* Hf₃O₈Zr (space group Pmm2), v_O⁰ center (site 1 of 6), pure-element reservoirs, 48-atom supercell: MACE-MPA-0 (machine-learned potential) E_f 4.25 eV